Calculated properties

monoclinic CsAuS3 (C2/c) | HSEsol | cell volume per atom: 28.9 Å^3/atom